Calculated properties

A15 AuTa₃ (Pm3̄n), vanadium incorporated on the Au sublattice, 1 out of 8 / r²SCAN+rVV10 / substitution energy -0.81 eV
Ni₂Ti₃Zr₂ (C2/m), point defect Co(Ni), 1 out of 8 / hybrid DFT (HSE06) (remark: doubtful: it includes the strain energy of another functional's geometry) / substitution energy 0.51 eV
rock-salt TaC (Fm-3m), Bi substituting for Ta, 1 in 27 / hybrid DFT (HSE06) / substitution energy 7.75 eV
Rh₃BaGe₂ (P6/mmm), point defect La(Ba), 1 out of 6 / DFT-PBEsol / substitution energy -1.05 eV
IrPTe (P2₁/c), point defect Sb(P), 1 out of 8 / hybrid DFT (HSE06) (remark: doubtful: it includes the strain energy of another functional's geometry) / substitution energy 0.96 eV
ZrSnK₂Se₄ (P2/m), point defect In(Zr), 1 out of 4 / mBEEF (remark: doubtful) / substitution energy 2.93 eV
Ir₂TiScLa (I4̄m2), point defect Zr(Sc), 1 out of 5 / r²SCAN+SOC / substitution energy 0.12 eV
In₃Au₂PtSc₃ (P31m), point defect Cu(Au), 1 out of 6 / hybrid DFT (HSE06) / substitution energy 1.13 eV
CaGe2O5 (Pbam), Na substituting for Ca, 1 in 4 / DFT-PBEsol / substitution energy 5.46 eV
GaPtV₆ (Pm3̄), point defect Zn(Ga), 1 out of 4 / r²SCAN+SOC / substitution energy 0.86 eV
SrBi2Al2O7 (R32), Si substituting for Al, 1 in 8 / SevenNet-l3i5 (machine-learned potential) / substitution energy -0.21 eV
Co2Si (Pnma), Cu substituting for Si, 1 in 8 / MACE-MPA-0 (machine-learned potential) / substitution energy 2.53 eV
ilmenite-type nickel titanium oxide, point defect Pb(Ni), 1 out of 8 / hybrid DFT (HSE06) (remark: not the ground state) / substitution energy 2.77 eV
ordered W₀.₇₅Mo₀.₂₅S₁.₇₅Se₀.₂₅ (Pm), point defect Cl(S) (site 6 of 7), 1 out of 28 / r²SCAN+rVV10 / substitution energy 1.60 eV
beryllium telluride (R3̄m), point defect Se(Te), 1 out of 26 / TM (remark: doubtful: it includes the strain energy of another functional's geometry) / substitution energy -0.80 eV
Cu2ZnSnS4 (I-4), Ta substituting for Zn, 1 in 5 / DFT-PBEsol / substitution energy 1.39 eV
SnLa₃O₃ (C2/m), point defect Ga(Sn), 1 out of 4 / hybrid DFT (HSE06) (remark: doubtful) / substitution energy 0.70 eV
calcium difluoride (Fm3̄m), point defect Hf(Ca), 1 out of 8 / vdW-DF2 (remark: doubtful: it includes the strain energy of another functional's geometry) / substitution energy 5.55 eV
CoLaC₂ (Cc), point defect Mn(Co), 1 out of 8 / r²SCAN+rVV10 / substitution energy 0.35 eV
Ca2Au3InAl4 (P-4m2), Cd substituting for In, 1 in 4 / PET-OMAD-S (machine-learned potential) / substitution energy 0.03 eV
Al₂BPAs₂ (P3m1), point defect Cd(Al) (next to 3 As and 1 P), 1 out of 8 / DFT (LDA) / substitution energy 1.64 eV
ZnCu₄Ca₂Ge₃ (P4̄m2), point defect Al(Zn), 1 out of 4 / DFT-PBEsol / substitution energy -0.37 eV
lead tetraborate (Pmn2₁), point defect Ga(Pb), 1 out of 4 / DFT (LDA) (remark: doubtful: it includes the strain energy of another functional's geometry) / substitution energy 1.50 eV
Ba3Sn2O7 (I4/mmm), Ta substituting for Sn, 1 in 4 / rev-vdW-DF2 (remark: doubtful: it includes the strain energy of another functional's geometry) / substitution energy -3.44 eV